DFT results

## YMnSb3 (Pbcm)
r²SCAN results
net moment: 0.64 μB/atom

## rhombohedral NiPd(BO3)2 (No. 148)
r²SCAN+U results
net moment: 0.00 μB/atom